Simulation summary

Task: estimate the DFT-HSE06 result for Bi2WO6 (P212121).
Answer: calculated Eg^dir 3.74 eV, calculated density 8.84 g/cm³ and energy relative to competing phases 57 meV per atom
Experimentally, Bi2WO6 (Pca21) has a density of 9.5 g/cm³.

Task: estimate the DFT-r2SCAN result for the (001) surface of Mg2Ti3Pd19Au4 (C2/m) (slab: large).
Answer: energy of hydrogen adsorption with the regularized-restored SCAN (r²SCAN) functional -0.37 eV, ΔE_ads(OH) at the r²SCAN level 0.87 eV and r²SCAN adsorption energy difference ΔE_H − ΔE_OH -1.24 eV